DFT results

According to DFT (r2SCAN), the (0001) surface of CaZn3As3 (P63/mmc) has a surface formation energy of 0.33 J/m².
At the DFT-PBEsol level, the (21-30) surface plane of breithauptite (nickel antimonide) (no spin) shows a surface formation energy of 1.06 J/m².
According to DFT (r2SCAN), the (213) surface plane of Ru2NbGe (#139) has a surface formation energy of 1.90 J/m².
According to DFT (r2SCAN), the (130) surface plane of Ca4SiTe2 (#9) (remark: may be polar) has a surface formation energy of 0.64 J/m².
According to DFT (r2SCAN), the (110) surface plane of Sr2RuTaO6 (#14) has a surface formation energy of 1.41 J/m².
According to DFT (r2SCAN), the (11-1) surface plane of Zr7Sn16TcO47F (#8) has a surface formation energy of 1.18 J/m².
According to DFT (r2SCAN), the (10-11) surface plane of α-IrSn4 has a surface formation energy of 0.68 J/m².
At the DFT (r2SCAN) level, the (001) surface plane of BaRhPdInSn (#129) shows a surface formation energy of 0.94 J/m².
At the DFT (r2SCAN) level, the (110) surface plane of thortveitite-type scandium pyrogermanate shows a surface formation energy of 0.97 J/m².
At the DFT (r2SCAN) level, the (11-26) surface plane of Zr4Mn3Fe3Co2 (#166) shows a surface formation energy of 2.17 J/m².
According to r²SCAN+rVV10, the (001) surface of LiPaO3 (I41/amd) has a surface formation energy of 0.51 J/m².
According to DFT (r2SCAN), the (010) surface plane of praseodymium gallate (#62) has a surface formation energy of 1.40 J/m².
At the DFT (r2SCAN) level, the (01-11) surface plane of Fe7Co2 (#164) shows a surface formation energy of 2.78 J/m².
According to DFT (r2SCAN), the (11-24) surface of CaAs2O6 (P63/mcm) has a surface formation energy of 0.95 J/m².
According to DFT (r2SCAN), the (230) surface of HgZn3O4 (Pmn21) has a surface formation energy of 0.88 J/m².
At the DFT (r2SCAN) level, the (110) surface plane of ZrTaRu2SbTe (#115) shows a surface formation energy of 1.92 J/m².
According to DFT (r2SCAN), the (10-12) surface plane of CdZr4N3 (#194) has a surface formation energy of 1.78 J/m².
According to DFT (r2SCAN), the (100) surface of Nb2CoOsSn2 (I-42d) has a surface formation energy of 1.95 J/m².
At the r²SCAN+rVV10 level, the (0001) surface plane of PbNb2S4 (#166) shows a surface formation energy of 0.22 J/m².
At the DFT (r2SCAN) level, the (201) surface plane of zinc nitrate (#205) shows a surface formation energy of 0.23 J/m².
At the DFT (r2SCAN) level, the (11-26) surface plane of magnesium metagermanate ilmenite shows a surface formation energy of 1.41 J/m².
At the DFT (r2SCAN) level, the (11-1) surface plane of CoGaAl2O6 (#13) (no spin) shows a surface formation energy of 1.83 J/m².
According to DFT (r2SCAN), the (01-12) surface of SiC (R-3m) has a surface formation energy of 3.12 J/m². Experiment gives SiC (phase not stated) a mean surface energy of 2.8 J/m² (ceramic).
According to DFT (r2SCAN), the (110) surface plane of lithium strontium orthosilicate (#40) has a surface formation energy of 0.91 J/m².
According to r²SCAN+rVV10, the (312) surface plane of BaHgS2 (#140) (remark: perhaps lowered by a distortion) has a surface formation energy of 0.54 J/m².
At the DFT (r2SCAN) level, the (0001) surface plane of Zr4AlC2 (#194) shows a surface formation energy of 1.66 J/m².
According to DFT (r2SCAN), the (210) surface plane of barium aluminum tantalate (#225) has a surface formation energy of 1.29 J/m².
According to DFT (r2SCAN), the (10-10) surface of Ti3Fe2Co4GaGe2 (P3m1) has a surface formation energy of 2.44 J/m².
According to r²SCAN+rVV10, the (130) surface plane of ordered In0.5Al0.5Sb (#26) has a surface formation energy of 0.58 J/m².
According to DFT (r2SCAN), the (112) surface plane of ordered Ta0.75Nb0.25As (#25) has a surface formation energy of 1.98 J/m².
At the DFT (r2SCAN) level, the (001) surface of ZrW3Zn (P4/nmm) shows a surface formation energy of 1.23 J/m².
According to r²SCAN+rVV10, the (110) surface plane of CsAlTe2 (#122) has a surface formation energy of 0.34 J/m².